Formula; Symmetry; Functional; Magnetization M [μB per atom]
Y4Pt3Ga; Pm; r2SCAN meta-GGA; 0.00